First-principles data

[r2SCAN+rVV10] UCl2F2 in No. 12: depth of the other spin channel's band edge below the valence band maximum = 2.19 eV, energy of the other spin channel's band edge above the conduction band minimum = 0.61 eV
[r²SCAN] diyttrium trisulfide (Y2S3) in No. 11: average partial charge on yttrium by Bader partitioning = 2.04 e, average partial charge on sulfur by Bader partitioning = -1.36 e
[r²SCAN] SrTaS3 in Pnma: number of electrons in occupied 5d states per Ta atom = 3.7, number of electrons in occupied 3p states per S atom = 4.8, S 3p-band center vs. EF (occupied states) = -3.94 eV
[r²SCAN] Mg2Ni6BC in Fm-3m: E_f = -0.17 eV/atom